La18OTe35 (Pm)
functional: DFT (r2SCAN)
volume: 32.3 Å3/atom

tetragonal Fe2MnSi (P42/mmc)
functional: DFT (r2SCAN)
ρ: 6.91 g/cm^3
energy relative to competing phases: 118 meV/atom
E_coh: 4.45 eV per atom
Fermi-level density of states: 0.72 per eV per atom

Cd15Ga16SnO16N16 (P1)
functional: hybrid DFT (HSE06)
calculated VBM–CBM gap: 0.00 eV

NbRh3 (P63/mmc), (20-21) surface
functional: DFT (r2SCAN)
surface energy: 2.68 J/m^2

triclinic LiBa7Ir8F48 (P1)
functional: DFT (r2SCAN)
modulus of rigidity: 22 GPa
Young's modulus of elasticity: 55 GPa

Th2CuAl (Amm2), (001) surface
functional: DFT (r2SCAN)
surface energy: 1.01 J/m^2

trigonal CuNi2ScTe8 (P-3m1)
functional: r2SCAN+rVV10
heat of formation: -0.39 eV per atom

Ta12Sn6N5 (C2/m), no spin
functional: DFT (r2SCAN)
heat of formation: -0.52 eV per atom